Simulation summary

compound & space group & system & functional & remark & electron-wind coefficient K, the wind's effective charge times the resistivity (negative if pushed along the electron flow) (current along the jump) [μΩ cm] \\
\hline
Ru & P63/mmc & jump of one solute Co atom into a neighboring Ru vacancy, 2.7 Å jump with fractional vector 1, 1, 0 & PBEsol + a wind-force scattering model & the same calculation in r2SCAN missed its lab check; the functionals differ widely; its sign is often wrong in transition metals & 44 \\